Calculated properties

[r2SCAN] amorphous indium zinc oxide with an atomic In:Zn ratio of 5:1, O atom (bonded to 3 In; 2.96 Å from the defect) at an O vacancy (charge 0; the missing O was bonded to 3 In; nearest metals In at 1.6 Å, In at 1.9 Å, In at 2.1 Å, In at 3.6 Å and In at 3.6 Å) (remark: such values missed their lab check; a learned potential made the glass): oxygen-17 quadrupolar coupling C_Q = 5.60 MHz, ηQ = 0.42
[CCSD(T)//ωB97X-D3(BJ)] insertion reaction TiI4 + SiHCl → Ti(SiHClI)I3 in the gas phase (remark: the same calculation in ωB97M-V missed its lab check on transition metals' reaction enthalpies): ΔH_rxn at 298 K = -115.0 kJ/mol
[PBEsol on r²SCAN geometries] Au on Ru's site in amorphous Ru50Ti50, mean over sites (remark: not checked against measurements; a learned potential made the glass; some hops differ from the host atom's; sites were chosen for an easy hop of the host's atom): solute–vacancy binding energy for an adjacent Ru vacancy (positive = attraction) = 0.17 eV
[RPBE on rescaled r²SCAN geometries] Cu [#225], decohesion at a (100) layer of phosphorus atoms substituting for copper, 3.92 P atoms/nm² (1 per 4 primitive surface cells), charge-neutral supercell, cleaved between atomic layers 1.79 Å apart (remark: the same calculation in r2SCAN missed its lab check): change in relaxed ideal work of fracture per P atom (energy at the new surface minus that in the bulk, negative if embrittling) = -0.67 eV, relative change in relaxed work of separation with respect to the pure crystal = -15.9 %
[rev-vdW-DF2 on r²SCAN+rVV10 geometries] vitreous SrTiO3, reaction Ti-O + H2 → Ti-H + H-O of one molecule with one Ti-O bond, mean from a sample of 3 typical bonds (remark: barely checked against measurements; a learned potential made the glass; probably about 0.2 eV too low, to judge by coupled cluster on molecules; the search is unsure in glasses with a metal; reducing the cations instead may be far more favourable; at some sites the attacked bond doesn't fully break): relative TS energy ΔETS (w.r.t. the gas-phase reactant and guest-free glass) = 1.79 eV
[LAK on r²SCAN geometries] amorphous phase of In-Ga-Zn-O with 2:3:1 cation stoichiometry, O atom (bonded to 2 In and 1 Ga; 3.66 Å from the defect) at an O vacancy (charge 0; the missing O was bonded to 2 In and 2 Ga; nearest metals In at 1.9 Å, Ga at 1.9 Å, Ga at 2.4 Å, In at 2.4 Å and In at 3.6 Å) (remark: such values missed their lab check; a learned potential made the glass): oxygen-17 quadrupolar coupling C_Q = 5.96 MHz
[RPBE//rev-vdW-DF2] H2 adsorbed on Rh(211) precovered with 2.2 hfac per nm², 1.78 nm² cell, hfac: hexafluoroacetylacetonate (remark: the same calculation in rev-vdW-DF2 missed its lab check on clean surfaces; it may split as it lands; the search may have missed a lower arrangement of the layer; the clean surface's cell may differ in width): adsorption energy penalty vs. the clean surface (positive = weaker binding) = 0.50 eV
[ωB97M-V//ωB97X-D3(BJ)] precursor complex for the gas-phase HfI4 + SiHCl → Hf(SiHClI)I3 insertion, singlet spin state (remark: not checked against measurements): enthalpy change from the free reactants at 298 K = -73.6 kJ/mol
[HSE06] GaAs, Ti substituting for Ga, charge -1, spin 1, about Td symmetry, nucleus: Ti with 4 As at 2.54 Å, part of the defect and with the most spin (remark: transition-metal guests' couplings missed their lab check; much of the isotropic part may be the PAW potential's error; the orbital term is left out, and may be large): ⁴⁷Ti isotropic hyperfine coupling constant = 22.9 MHz
[PBEsol] aminated monoclinic HfO2(001) with 3.8 bridging NH2 and 3.8 bridging OH per nm², band of the rock of NH2 bonded to two Hf (one mode per cell) at the reacting site after the step N-H* + MoO2Cl2 → N-MoO2Cl* + HCl, lateral cell size 1.1 nm² (remark: not checked against measurements; the product may have lower forms): surface-normal component of the infrared intensity per cell = 4.2 km/mol
[transition-state theory on RPBE-D3(0) on r²SCAN+rVV10 geometries] single Se atom on free-standing h-BN (monolayer), four-atom vacancy of one N and its three neighbours, 6 rim–H terminations (remark: not checked against measurements; the atom probably desorbs more easily than it passes; rough, by a factor of ten or more; no tunnelling): log10 of the rate constant in s⁻¹ for crossing the barrier through the sheet from the landing site at 25 °C = -12.8, log10 of the rate constant in s⁻¹ for crossing the barrier through the sheet from the landing site at 400 °C = 1.1
[HSE06] hexagonal La2O3 [#164], Hf–O defect pair (Hf(La)–O(i)), energetically preferred configuration in each charge state (remark: not checked against measurements): E(1+/1-) - E_VBM = 1.90 eV, pressure coefficient of ε(+1/-1) − EV = 13 meV/GPa, pressure coefficient of the (+1/-1) transition level relative to the conduction band, as depth below the CBM = -8 meV/GPa
[r²SCAN on r²SCAN+rVV10 geometries] hydroxylated bixbyite Y2O3(111) surface with 3.1 bridging OH groups per nm², surface Y atom (bonded to 5 O, and to O of the adsorbate; 1.5 Å below the adsorbate-free surface's top heavy atom) beside reacted EtOH (split into C2H5O (on Y) and H (on O)), surface concentration Γ = 0.52 nm⁻² (remark: other products may be lower): initial-state Bader charge of Y (no core hole) = 2.22 e, net Bader charge of the core-ionized yttrium atom, core-hole charge included = 2.53 e
[r2SCAN] 3C-SiC, Mn in an interstitial position, in the most stable geometry along its diffusion pathway (remark: not checked against measurements): defect relaxation volume in charge state +1 at EF = E_VBM = 8.1 Å³, charge-state +1 relaxation volume, Fermi level pinned to the conduction band edge = 7.6 Å³
[r²SCAN+rVV10] H/Ru(0001) (1 ML, fcc hollow), C atom (in a molecule with no bond to the surface; bonded to 2 H and 2 C; one of 4 alike) of intact adsorbed HexSH, surface concentration Γ = 0.99 nm⁻²: r(C-H) = 1.10 Å, bonded C–C distance = 1.52 Å, height relative to the topmost heavy atom of the surface before adsorption = 4.1 Å
[HSE06 on r²SCAN geometries] amorphous phase of In-Ga-Zn-O with 2:1:2 cation stoichiometry, Zn atom (bonded to 4 O; 2.55 Å from the defect) at interstitial H (charge +1; as a hydroxyl; nearest metals Zn at 2.5 Å, Ga at 2.5 Å, Zn at 2.5 Å, In at 2.7 Å and In at 2.7 Å) (remark: such values missed their lab check; a learned potential made the glass; includes a lasting rearrangement of the glass): QCC C_Q for Zn-67 = -25.2 MHz
[r²SCAN with HSE06 band edges + a polaron self-interaction correction] ordered Hf0.5Zr0.5O2 [#65], Sc substituting for Zr (remark: less sure for a partly filled d or f shell; a charge may not be stable; the host's gap may be too narrow; this method missed its lab check): E(0/1-) - E_VBM = 0.58 eV, E_CBM - E(0/1-) = 4.71 eV
[DD-r²SCAN] GaP, Sn substituting for P, spin-polarized, total moment 2 μB at charge state +1 and 1 μB at charge state 0 (remark: the spin is unsure): configuration coordinate displacement ΔQ for the +1/0 transition = 1.87 amu^½ Å, peak atomic displacement for the +1/0 charge-state pair = 0.10 Å
[r²SCAN molecular dynamics] AlSb [#216], Al PKA, primary knock-on atom with 4 bonds to Sb, initial kinetic energy 9.95 eV, directed along [-1 1 0.2], 43° from head-on with a bonded neighbor, aimed 0.6 Å wide of the Al atom 4.3 Å ahead, one 144-atom simulation at 0 K: PKA displacement at t = 3.98 fs = 0.33 Å, PKA displacement at t = 5.35 fs = 0.45 Å, PKA displacement at t = 8.15 fs = 0.67 Å, PKA displacement at t = 11.1 fs = 0.89 Å, PKA displacement at t = 15.92 fs = 1.22 Å, PKA displacement at t = 24.42 fs = 1.73 Å
[optB88-vdW//rev-vdW-DF2] the reaction CoCp(CO)2* → CoCp(CO)* + CO* on Co/Si-terminated CoSi(100) precovered with 2.6 N(CH3)2 per nm², 1.56 nm² cell (remark: the same calculation in rev-vdW-DF2 missed its lab check on clean surfaces' barriers; no saddle, as the path falls straight to the products): maximum energy along the proposed reaction path, relative to the gas-phase reactant = -1.62 eV
[PBEsol] hydroxylated α-cristobalite SiO2(101) (single silanols, 4.9 OH/nm²), band of the Si-O stretch of O bonded to Hf and Si (mixed with the Hf-O stretch of O bonded to Hf and Si; one mode per cell) at the reacting site before the step Hf-O-H* + TiCl4 → Hf-O-TiCl3* + HCl (earlier: HfCl4 binds at O-H and loses Cl as HCl, then H2O replaces the grafted group's Cl with OH, releasing HCl (three times)), lateral cell size 1.6 nm² (remark: not checked against measurements; rough, from few k-points): integrated IR absorption intensity per cell, summed over both in-plane polarisations = 33 km/mol
[r²SCAN+rVV10] Mo/o-ZrO2/Mo stack in short circuit ((001)-oriented Pca2_1 film, (110)-oriented metal), 8 cation planes thick, bcc Mo strained to fit the film, abrupt single-domain model, polarization counted from cubic fluorite, with 1/2 O removed and 1/2 N added for each outermost cation at its top interface, polarized away from the top interface (remark: not checked against measurements): out-of-plane polarization at the film center normalized to the bulk value = 101 %
[transition-state theory on ωB97M-V//r²SCAN+rVV10] anatase TiO2(001) surface hydroxylated with 4.7 singly coordinated (terminal) OH per nm², reaction OH* + MeOH → OMe* + H2O (surface group's replacement), 1.28 nm² slab cell (remark: not checked against measurements; the products lie above the transition state): log₁₀ of the rate of crossing the barrier from the gas, per free site, in s⁻¹, at p = 1 Torr and T = 200 °C = 4.3, log₁₀ of the rate of crossing the barrier from the gas, per free site, in s⁻¹, at p = 1 Torr and T = 300 °C = 3.8, log₁₀ of the rate of crossing the barrier from the gas, per free site, in s⁻¹, at p = 1 Torr and T = 400 °C = 3.5, lg(k/s⁻¹), adsorbed state → TS, at 100 °C = 7.9, lg(k/s⁻¹), adsorbed state → TS, at 200 °C = 9.0, lg(k/s⁻¹), adsorbed state → TS, at 300 °C = 9.6
[optB86b-vdW on r²SCAN geometries] TaSi2 [#180], Nb substituting for Si (remark: not checked against measurements): heat of solution of niobium (references: bulk Nb and bulk Si) = 1.96 eV